Calculated properties

* clean tungsten (110) surface, reaction HfCl4 → HfCl3* + Cl* at a full inhibitor layer of (3-aminopropyl)triethoxysilane (bound by APTES → SiC7H18NO2* + C2H5O*; 1.3 per nm²), less one molecule per cell,, surface cell area 1.48 nm²: r2SCAN+rVV10 Bader charge of the reacting W atom at the transition state 0.09 e, Bader charge of the reacting Hf atom at the transition state 1.86 e, Bader charge of the reacting Cl atom at the transition state -0.67 e